Computed values

cadmium(II) telluride was studied in rev-vdW-DF2, where its K$_0$ equals 38 GPa. When it is measured, the bulk modulus is 43.7 GPa.